| formula | symmetry | method | result |
|---|---|---|---|
| iron oxyhydroxide (FeO(OH)) | Cm, #8 | r2SCAN+U+rVV10 | magnetisation with non-collinear order allowed 0.00 T; net moment per magnetic atom from an unconstrained noncollinear calculation 0.00 μ_B |
| FeIn2O4(OH) | P3m1 | r2SCAN+rVV10 | magnetisation with non-collinear order allowed 0.00 T; net moment per magnetic atom from an unconstrained noncollinear calculation 0.00 μ_B |
| iron rhodium oxide (Fe₃RhO₆) | Cm, #8 | r2SCAN+U | magnetisation with non-collinear order allowed 0.00 T; net moment per magnetic atom from an unconstrained noncollinear calculation 0.00 μ_B |
| Fe₆ScGa₂Ir₃O₁₈ | P3̄1m, #162 | r2SCAN | magnetisation with non-collinear order allowed 0.00 T; net moment per magnetic atom from an unconstrained noncollinear calculation 0.00 μ_B |
| iron molybdenum oxide (FeMoO₃) | Pnma, #62 | r2SCAN+U | magnetisation with non-collinear order allowed 0.00 T; net moment per magnetic atom from an unconstrained noncollinear calculation 0.00 μ_B |
| Fe₉(OH)₂₇·5H₂O | P1, #1 | r2SCAN+U+rVV10 | magnetisation with non-collinear order allowed 0.00 T; stabilisation of the most favourable collinear or non-collinear magnetic structure with respect to FM 121 meV per magnetic atom |
| sodium copper manganese selenide (NaCuMn₂Se₃) | Cmcm, #63 | r2SCAN | magnetisation with non-collinear order allowed 0.00 T; net moment per magnetic atom from an unconstrained noncollinear calculation 0.00 μ_B |
| ordered Cs₀.₇₅Na₀.₂₅Fe₃O₅ | Fm3̄, #202 | r2SCAN+U | magnetisation with non-collinear order allowed 0.00 T; stabilisation of the most favourable collinear or non-collinear magnetic structure with respect to FM 295 meV per magnetic atom |
| Li4MnTe3 | P-3m1 | r2SCAN+rVV10 | magnetisation with non-collinear order allowed 0.00 T; net moment per magnetic atom from an unconstrained noncollinear calculation 0.00 μ_B |
| NaFe3Pt2O9 | R-3c | r2SCAN+U | magnetisation with non-collinear order allowed 0.00 T; net moment per magnetic atom from an unconstrained noncollinear calculation 0.00 μ_B |
| lithium manganese tin oxide (Li₈Mn₃Sn₄O₁₅) | Cm, #8 | r2SCAN+U | magnetisation with non-collinear order allowed 0.00 T; net moment per magnetic atom from an unconstrained noncollinear calculation 0.00 μ_B |